Simulation summary

The B_N–Mg_B pair in h-BN [P63/mmc] (at the measured lattice, charge +2, spin 1/2, about Cs symmetry, nucleus: B with 3 N at 1.43 to 1.48 Å, 2.52 Å from the atom with the most spin, mean of 2 alike) was studied in HSE06, where its ¹¹B quadrupolar coupling constant CQ equals 3.72 MHz, its nuclear quadrupole coupling asymmetry η equals 0.23, its integrated spin magnetization in the atom's Voronoi volume equals 0.012 electrons, its PAW-sphere s spin population of the atom equals 0.003 electrons and its l = 1 component of the spin population in the atom's PAW sphere equals 0.008 electrons.
Within LAK on r²SCAN geometries, an In atom (bonded to 5 O; 3.92 Å from the defect) at an O vacancy holding one H (charge +1; as H on metal; the missing O was bonded to 2 In and 2 Zn; nearest metals Zn at 2.2 Å, Zn at 2.3 Å, In at 2.3 Å, In at 2.6 Å and In at 3.0 Å) in amorphous ternary oxide containing indium and zinc in a mole ratio of 2 to 1 (remark: such values missed their lab check, which had only other elements; a learned potential made the glass) is found to have a ¹¹⁵In quadrupolar coupling constant C_Q of -259 MHz.
Within RPBE, diffusion of the pair of substitutional Sn and a vacancy on Si sites along the coincidence interface of tetragonal MoSi2(110) with Ti-terminated TiN(111) (4:9 heterointerface supercell, azimuthal angle 0.1°, misfit strain of 0.9% and 0.6% accommodated in TiN) (remark: the same calculation in r2SCAN missed its lab check; an idealized interface; may be too low, as the bulk's cell is small) is found to have a migration barrier in the easiest direction minus the bulk's, plus the segregation energy of 0.06 eV.
Within harmonic transition-state theory on r²SCAN+rVV10//rev-vdW-DF2, the reaction IrCl3* → IrCl2* + Cl* on Ir(111) precovered with 7.8 CH3 per nm² (1.03 nm² cell) (remark: the same calculation in rev-vdW-DF2 missed its lab check on clean surfaces' barriers; may be too fast, as any rise to the separated fragments isn't counted) is found to have a log10 of the rate constant of the forward reaction in s⁻¹ at 200 °C of 3.4, a log10 of the rate constant of the forward reaction in s⁻¹ at 300 °C of 5.1, a log10 of the rate constant of the forward reaction in s⁻¹ at 400 °C of 6.3 and a log₁₀ of the reaction probability per gas-surface collision at 300 °C, without blocking by the layer of 0.0.